DFT results

a Ga vacancy with added 3 H near the interface of Si3N4 on the polar faces of Al0.25Ga0.75N, 3.2 Å into the Al0.25Ga0.75N from interface 1, the metal face, (0001), of Al0.25Ga0.75N against Si3N4
functional: DFT-HSE06
remark: one site in one model; this method missed its lab check
isotropic N-14 hyperfine coupling constant of the atom with the largest spin density, charge state +1: 29.8 MHz

vacant Al site close to the coherent, pseudomorphic Al₀.₅Ga₀.₅N/GaN(0001) interface, 1.0 Å into the Al0.5Ga0.5N from interface 2, the N face, (000-1), of GaN against Al0.5Ga0.5N, at a site bonded to 4 N
functional: DFT-HSE06
remark: one site in one model; this method missed its lab check
isotropic N-14 hyperfine coupling constant of the atom with the largest spin density, charge state -1: 17.1 MHz